First-principles data

Formula & Symmetry & Case & Functional & Remark & ¹⁷⁷Hf principal hyperfine coupling constant (smallest in magnitude) [MHz] & ¹⁷⁷Hf principal hyperfine coupling constant (middle by magnitude) [MHz] & Principal component of A(¹⁷⁷Hf) with the largest absolute value [MHz] \\
\hline
monoclinic HfO$_2$ & P2$_1$/c & N at an interstitial site (N$_{i}$), charge +2, spin 1/2, about C1 symmetry, nucleus: Hf with 7 O at 2.03 to 2.26 Å and 1 N at 2.93 Å, 2.93 Å from the atom with the most spin & HSE06 hybrid DFT & the isotropic part lacks core polarization & 19.1 & 19.4 & 24.1 \\